Computed values

Mo2WS6, neutral molybdenum-on-tungsten antisite defect in a sheet, 36-atom supercell, referenced to the pure elements / r2SCAN+D3(BJ) / formation energy: -0.19 eV
PdPtSi2 (space group Pmn2_1, No. 31), neutral vacant silicon site (site 1 of 2), 32-atom supercell, referenced to the pure elements / rev-vdW-DF2 (remark: doubtful: it includes the strain energy of another functional's geometry) / formation energy: 1.09 eV
KLaTi2O6 (space group P4/mmm), neutral O vacancy (site 3 of 3), 40-atom cell, from the pure elements / MACE-MPA-0 (machine-learned potential) / formation energy: 4.61 eV
Si3C (space group P-4m2, No. 115), neutral native silicon interstitial, Si-rich limit, 32-atom supercell / r²SCAN (remark: doubtful: it includes the strain energy of another functional's geometry) / formation energy: 1.88 eV
ScSi2NbO8 (space group I-4m2, No. 119), neutral niobium-on-silicon antisite defect (site 2 of 2), 36-atom supercell, referenced to the pure elements / r²SCAN (remark: doubtful: it includes the strain energy of another functional's geometry) / formation energy: 3.41 eV
BC2As (space group Pmm2, No. 25), neutral vacant boron site, (100) biaxial strain ε = +1%, 32-atom cell, relative to the pure elements / PBEsol / formation energy: 1.08 eV
Ir2TaZrSi2 (space group Pmn2_1, No. 31), neutral vacant iridium site (site 2 of 2), 24-atom supercell, referenced to the pure elements / r²SCAN / formation energy: 3.10 eV
Bi3SbSe2Te4 (space group Cm), neutral Se vacancy (site 2 of 2), 30-atom cell, from the pure elements / r2SCAN+D3(BJ) / formation energy: 1.94 eV
ordered WS1.5Se0.5 (space group P3m1, No. 156), neutral interstitial hydrogen atom, 24-atom supercell, referenced to the pure elements / TPSS (remark: doubtful: it includes the strain energy of another functional's geometry) / formation energy: 1.43 eV
SnSi5C6 (space group P3m1, No. 156), neutral vacant silicon site (site 1 of 5), 48-atom supercell, referenced to the pure elements / MACE-MPA-0 (machine-learned potential) / formation energy: 6.17 eV
SiS2-type beryllium chloride, neutral vacant beryllium site, Be-rich limit, 30-atom supercell / r2SCAN+D3(BJ) / formation energy: 6.54 eV
ordered Ta0.5Nb0.5C (space group P4/mmm, No. 123), neutral vacant carbon site (next to 2 Nb and 4 Ta), 32-atom supercell, referenced to the pure elements / SevenNet-0 (machine-learned potential) / formation energy: 0.51 eV
arsenic(III) selenide (As2Se3), neutral vacant arsenic site (3-fold site) in a sheet, Se-rich limit, 30-atom supercell / PW91 (remark: doubtful: it includes the strain energy of another functional's geometry) / formation energy: 1.36 eV
Co2LaC2 (space group I4/mmm, No. 139), neutral vacant carbon site, 25-atom supercell, referenced to the pure elements / r²SCAN (remark: doubtful: it includes the strain energy of another functional's geometry) / formation energy: 0.80 eV
Zr2Hf3CN4 (space group Cm, No. 8), neutral vacant hafnium site (site 2 of 3), 30-atom supercell, referenced to the pure elements / LDA (remark: doubtful: it includes the strain energy of another functional's geometry) / formation energy: 4.71 eV
MgCdZn2O4 (space group P3m1), neutral O interstitial, 32-atom cell, from the pure elements / PBEsol / formation energy: 1.43 eV
In3P2As (space group P3m1, No. 156), neutral vacant indium site (next to 3 As and 1 P), 24-atom supercell, referenced to the pure elements / MACE-MPA-0+D3(BJ) (machine-learned potential) / formation energy: 2.32 eV
AgSnSe2 (space group R-3m), neutral Sn vacancy, 28-atom cell, from the pure elements / PBE / formation energy: 1.49 eV
Nb2PdS6, neutral vacant sulfur site (site 2 of 3) in a sheet, 27-atom supercell, referenced to the pure elements / LDA (remark: doubtful: it includes the strain energy of another functional's geometry) / formation energy: 2.57 eV
wurtzite indium(III) arsenide, neutral native indium interstitial, (0001) biaxial strain ε = -3%, 36-atom cell, In-rich limit / PBE (remark: doubtful) / formation energy: 2.25 eV
ordered Si0.5Ge0.25Sn0.25 (space group P3m1, No. 156), neutral germanium-on-silicon antisite defect (next to 1 Ge and 3 Si), 36-atom supercell, referenced to the pure elements / PBE / formation energy: -0.09 eV
Mo2W2Se7Te (space group Cm, No. 8), neutral interstitial fluorine atom, 24-atom supercell, referenced to the pure elements / r2SCAN+rVV10 / formation energy: -0.50 eV
Mo2Nb2CN3 (space group P3m1, No. 156), neutral vacant molybdenum site (next to 6 N), 32-atom supercell, referenced to the pure elements / PBE (remark: doubtful: it includes the strain energy of another functional's geometry) / formation energy: 2.87 eV
Al3Ga2P3As2 (space group Cm, No. 8), neutral arsenic-on-aluminum antisite defect (next to 4 P), 30-atom supercell, referenced to the pure elements / PET-OMat-S+D3(BJ) (machine-learned potential) / formation energy: 2.61 eV